Computed values

According to PBEsol, Ge2 O9 Pb1 Si2 [Ama2] (remark: doubtful: the cell and its end members may not have kept one structure) has an energy of mixing from PbSi4O9 and PbGe4O9 in the P-6c2 structure of 18.73 meV/atom.
According to HSE06, Ge3 O9 Pb1 Si1 [P$\bar{6}$c2] (remark: doubtful: it includes the strain energy of another functional's geometry) has an energy of mixing from PbSi4O9 and PbGe4O9 in the P-6c2 structure of 36.36 meV/atom.